Ba2ThPuO6 (I4/m, No. 87) / r²SCAN / formation energy per atom -3.46 eV/atom
CoGaSn (C2/m) / r²SCAN / unsigned quadrupole coupling constant (QCC) of Ga 19.7 MHz / highest NQR transition frequency for Ga 10.3 MHz / electric field gradient Vzz at Sn -14.9 ×10²¹ V/m² / quadrupole asymmetry parameter for tin 0.52
Y12Ni6Ag (Im-3) / r²SCAN / N(EF) 0.92 per eV per atom
K2Pb3Cl8 (C2/m, No. 12) / r2SCAN+rVV10 / formation energy per atom -1.66 eV/atom